amorphous In-Ga oxide (In:Ga = 2:1), O atom (neighbours In at 2.12 Å (which has 5 O), In at 2.19 Å (5 O), In at 2.27 Å (5 O), In at 2.45 Å (6 O); 3.26 Å from the defect) at an O vacancy (charge +1; the missing O was bonded to 4 In; nearest metals In at 2.1 Å, In at 2.2 Å, In at 2.3 Å, In at 2.7 Å and Ga at 3.6 Å)
functional: DFT (r2SCAN)
remark: not checked against measurements; a learned potential made the glass; this form is never the stable one in HSE06
isotropic ¹⁷O hyperfine coupling: -56.3 MHz
principal ¹⁷O hyperfine value (smallest in size): -42.3 MHz
principal ¹⁷O hyperfine value (middle in size): -42.8 MHz
principal ¹⁷O hyperfine value (largest in size): -83.8 MHz

amorphous In-Ga-Zn oxide (In:Ga:Zn = 2:1:2), O atom (neighbours In at 2.05 Å (which has 4 O), Zn at 2.06 Å (4 O), In at 2.16 Å (5 O), In at 2.38 Å (6 O); 2.68 Å from the defect) at interstitial H (charge 0; as H on metal; nearest metals Zn at 1.7 Å, Ga at 3.0 Å, Zn at 3.4 Å, In at 3.4 Å and In at 3.5 Å)
functional: DFT (r2SCAN)
remark: a learned potential made the glass; the structure isn't a minimum in HSE06; this form is never the stable one in HSE06
isotropic ¹⁷O hyperfine coupling: -33.9 MHz
principal ¹⁷O hyperfine value (smallest in size): -19.6 MHz
principal ¹⁷O hyperfine value (middle in size): -19.7 MHz
principal ¹⁷O hyperfine value (largest in size): -62.5 MHz